Computed values

DFT-r2SCAN predicts that Ba₂SrMg₂P₄ (space group C2/m, No. 12) has an electron effective mass m* of 0.39 mₑ.
DFT-PBEsol gives ZnHfO₃ (space group R3̄, No. 148) an electron effective mass m* of 0.39 mₑ.
DFT-HSE06 predicts that Pt₂P₃N (space group P2₁, No. 4) has an electron effective mass m* of 0.44 mₑ.
mBJ gives TlKHgTe (space group F4̄3m, No. 216) an electron effective mass m* of 0.41 mₑ.
r2SCAN+D3(BJ)-ATM gives Ba₂ZnO₃ (space group Pnma, No. 62) an electron effective mass m* of 0.36 mₑ.
DFT-r2SCAN gives IrSiTe (space group P21/c) an electron effective mass m* of 1.21 mₑ.
TASK gives Pb₄Cd₂SeTe₅ (space group P3m1, No. 156) an electron effective mass m* of 0.16 mₑ.
DFT-r2SCAN predicts that CsHgBiF6 (space group P312) (remark: doubtful) has an electron effective mass m* of 8.38 mₑ.